First-principles data

Formula  Method  Remark  Electronic dielectric constant  Static dielectric constant
glassy 23.5In2O3–43.2SnO2–33.3ZnO (mol%)  r2SCAN+rVV10  a learned potential made the glass  4.42  15.4